Computed values

Cs2V5O13 (I4mm) by r²SCAN+DMFT at 600 K with no U on the anions, paramagnetic, at long wavelengths => DMFT refractive index n in the long-wavelength limit 2.144
monoclinic HfVO₄ (P2/c), double counting: following, bands: r2scan, kelvin: 600, wavelength: 633 by r²SCAN+DMFT at 600 K with no U on the anions, paramagnetic, at long wavelengths => DMFT refractive index n in the long-wavelength limit 2.503
orthorhombic MnTeO₃ (Pnma) by PBEsol+DMFT at 600 K with no U on the anions, paramagnetic, at long wavelengths => DMFT refractive index n in the long-wavelength limit 2.286
triclinic Ni₅(SeO₃)₄Br₂ (P1̄) by r²SCAN+DMFT at 600 K with no U on the anions, paramagnetic, at long wavelengths => DMFT refractive index n in the long-wavelength limit 1.98